TPSS run on trigonal Si₇C (P3m1, no. 156) finished: density of states within about 0.4 eV of the Fermi level = 0.081 states/eV per atom
DFT-PBE run on trigonal Zn₄SSeTe₂ (P3m1, no. 156), neutral S antisite on the Te site (S(Te)) (site 2 of 2), relative to the pure elements, supercell of 32 atoms finished: formation energy = -0.60 eV
PET-OMAD-S (machine-learned potential) run on Ta2TiC3 (Immm) finished: formation energy = -0.84 eV per atom
PET-OMAD-S (machine-learned potential) run on orthorhombic CaCdZn intermetallic (Ima2, no. 46), (010) surface, 16.0 Å thick film finished: surface energy = 0.81 J/m²
PET-OMat-S (machine-learned potential) run on tetragonal Ga₃AsSb₂ (I4̄m2, no. 119), neutral As vacancy (V(As)), relative to the pure elements, supercell of 30 atoms finished: formation energy = 2.90 eV
MACE-MPA-0 (machine-learned potential) run on hexagonal tantalum molybdenum carbide TaMoC₂ (P6̄m2, no. 187) finished: bulk modulus = 361 GPa
rev-vdW-DF2 run on monoclinic AgP₂VSe₆ (C2, no. 5), isolated sheet, 2-layer (remark: doubtful: the cells may differ in a second way, such as a distortion that only some of them made, so their differences needn't come from the stated change) finished: electron affinity = 5.02 eV
PBE+D3(BJ) run on orthorhombic Cu₂ClBr (Pmc2₁, no. 26), (010) surface, 19.8 Å thick film finished: ionization energy = 5.01 eV